Calculated properties

1. Cd$_2$ZnSe$_3$, thin (110)-oriented layer, about 8 Å thick ({21-30} on the underlying hexagonal axes), with S for the outermost Se: vdW-DF2 calculated band gap 1.53 eV
2. Ca$_2$Ru$_2$O$_7$ (I4$_1$/amd), substitutional P on the O site (PO) (next to 2 Ru), 1 in 28: HSE06 (remark: doubtful: the cell isn't fully relaxed) density of states within about 0.4 eV of the Fermi level 0.312 states/eV per atom
3. In$_6$GaN$_7$ (R$\bar{3}$), neutral H interstitial (H$_\text{i}$), 28-atom cell: HSE06 calculated widest gap near the Fermi level 0.984 eV, calculated gap between filled and empty levels 0.000 eV
4. ordered GeS$_{0.5}$Se$_{0.25}$Te$_{0.25}$(11$\bar{2}$0) surface (R3m), 9.8 Å film: r²SCAN+SOC (remark: doubtful: it includes the strain energy of another functional's geometry) surface energy 0.23 J/m²
5. CaMg$_{14}$Zr (P$\bar{6}$m2): PBEsol density of states within about 0.4 eV of the Fermi level 0.550 states/eV per atom
6. Sb$_2$OS$_2$(110) surface (Cmc2$_1$), 7.4 Å film: vdW-DF-cx (remark: doubtful: it includes the strain energy of another functional's geometry) surface energy 0.61 J/m²
7. YAuCuIn(110) surface (F$\bar{4}$3m), 7.1 Å film: r²SCAN+SOC density of states within about 0.2 eV of the Fermi level 0.517 states/eV per atom
8. CoIrPt$_2$Si$_2$ (P$\bar{4}$m2): SevenNet-l3i5 (machine-learned potential) volume 13.9 Å³ per atom